First-principles data

At the PBE level, AlBN2 [P-4m2] (remark: doubtful: the cell and its end members may not have kept one structure) shows a ΔH_mix relative to BN (F-43m) and AlN (F-43m) of 335.6 meV per atom.